Simulation summary

## Sc2InSn2 (P4/mbm)
DFT (r2SCAN) results
electrons per atom (filled shells, Sn 5s): 1.3
band centre from the Fermi level (filled shells, Sn 5s): -8.07 eV
electrons per atom (filled shells, Sn 5p): 3.0
band centre from the Fermi level (filled shells, Sn 5p): -3.20 eV